r²SCAN run on a-Ga-Zn-O (cation ratio Ga:Zn = 1:2), Zn atom (with a share of the trapped electrons; neighbours O at 1.97, 2.00 and 2.03 Å; nearest metal Ga at 2.37 Å; 2.61 Å from the defect) at interstitial H (charge -1; as a hydroxyl; nearest metals Zn at 2.4 Å, Zn at 2.5 Å, Zn at 2.6 Å, Zn at 2.6 Å and Ga at 3.2 Å) (remark: not checked against measurements; a learned potential made the glass; metals trap two of the electrons, and in HSE06 such forms are almost never as stable as charge +1; includes a lasting rearrangement of the glass; without the cell's charged background, about 0.2 eV higher per unit of positive charge; with the core hole its sign may differ) finished: Zn 1s binding energy shift in the initial-state approximation, relative to the Zn mean in the pristine film = 0.30 eV, Zn 1s binding energy shift in the initial-state approximation, relative to the same atom without the defect = 0.73 eV
r²SCAN run on a-In-Zn-O (cation ratio In:Zn = 1:3), Zn atom (bonded to 3 O and 1 H; to 4 O without the defect; 1.68 Å from the defect) at interstitial H (charge -1; as H on metal; nearest metals Zn at 1.6 Å, Zn at 1.7 Å, Zn at 2.7 Å, In at 2.9 Å and Zn at 3.2 Å) (remark: not checked against measurements; a learned potential made the glass; usually not the lowest form at this charge; includes a lasting rearrangement of the glass; without the cell's charged background, about 0.2 eV higher per unit of positive charge; with the core hole its sign may differ) finished: Zn 1s binding energy shift in the initial-state approximation, relative to the Zn mean in the pristine film = 0.79 eV, Zn 1s binding energy shift in the initial-state approximation, relative to the same atom without the defect = 0.26 eV